Pb₂PdMoO₆ (P2₁/m) by r2SCAN+rVV10 → D_calc 7.39 g/cm³, energy relative to competing phases 118 meV atom⁻¹, cohesive energy (E_coh) 4.84 eV/atom
Mg3ZnSc8Se16 (P-4m2) by r2SCAN → D_calc 4.24 g/cm³, energy relative to competing phases 4 meV atom⁻¹, cohesive energy (E_coh) 4.61 eV/atom
Sc13Ge16 (Cmcm) by r2SCAN → D_calc 5.27 g/cm³, energy relative to competing phases 30 meV atom⁻¹, cohesive energy (E_coh) 4.72 eV/atom, N(EF) 0.46 per eV per atom
CsCuSiS₃ (C222₁) by r2SCAN+rVV10 → D_calc 3.42 g/cm³, energy relative to competing phases 62 meV atom⁻¹, cohesive energy (E_coh) 4.07 eV/atom
Ti3Au2C2 (R-3m) by r2SCAN → D_calc 9.91 g/cm³, cohesive energy (E_coh) 5.93 eV/atom, N(EF) 0.515 per eV per atom
Sn₃SiS₈ (C2/m) by r2SCAN+rVV10 → D_calc 3.87 g/cm³, energy relative to competing phases 31 meV atom⁻¹, cohesive energy (E_coh) 3.87 eV/atom
TaW₃ (Cmcm) by r2SCAN → D_calc 18.61 g/cm³, energy relative to competing phases 14 meV atom⁻¹, N(EF) 0.34 per eV per atom
Co4(TeO6)(TeO3) (P-3) by r2SCAN+U+rVV10 → D_calc 5.87 g/cm³, energy relative to competing phases 22 meV atom⁻¹
WSiP3 (P-3m1) by r2SCAN → D_calc 5.51 g/cm³, energy relative to competing phases 11 meV atom⁻¹, cohesive energy (E_coh) 4.89 eV/atom
Hf₉Ta₇N₂₄ (P1̄) by r2SCAN → D_calc 10.91 g/cm³, energy relative to competing phases 5 meV atom⁻¹, cohesive energy (E_coh) 7.27 eV/atom, N(EF) 0.24 per eV per atom
HfZr₂N₂ (R3̄m) by r2SCAN → D_calc 9.00 g/cm³, energy relative to competing phases 24 meV atom⁻¹, cohesive energy (E_coh) 7.05 eV/atom, N(EF) 0.37 per eV per atom
ScAlO3 perovskite (Pnma) by r2SCAN → D_calc 4.29 g/cm³, energy relative to competing phases 15 meV atom⁻¹, cohesive energy (E_coh) 6.80 eV/atom; vs experimental value: density 4.28 g/cm³ (perovskite)
Ba₂Nb₂TeO₁₀ (Pbca) by r2SCAN → D_calc 5.49 g/cm³, energy relative to competing phases -34 meV atom⁻¹, cohesive energy (E_coh) 5.86 eV/atom
SrLaCo₂N₂ (P4₂/nnm) by r2SCAN → D_calc 6.22 g/cm³, energy relative to competing phases 105 meV atom⁻¹, cohesive energy (E_coh) 4.83 eV/atom, N(EF) 0.50 per eV per atom
Mg₉Hg₈Br₁₈ (P3̄m1) by r2SCAN → D_calc 4.86 g/cm³, energy relative to competing phases 50 meV atom⁻¹, cohesive energy (E_coh) 2.50 eV/atom
K2Si2O5 (Pccn) by r2SCAN → D_calc 2.44 g/cm³, energy relative to competing phases 37 meV atom⁻¹, cohesive energy (E_coh) 5.51 eV/atom; vs experimental value: K2Si2O5 (orthorhombic): density 2.46 g/cm³